Calculations on the reaction CCHC* → CHC* + C* on Ru(0001) precovered with 3.9 CO per nm² (1.02 nm² cell) with RPBE//rev-vdW-DF2 yield an E_TS − E_IS, with the adsorbed reactant as initial state of 0.94 eV, a reverse E_a relative to isolated adsorbed products of 1.01 eV and a ΔE_TS relative to the clean surface (gas-phase reference for both) of 0.32 eV.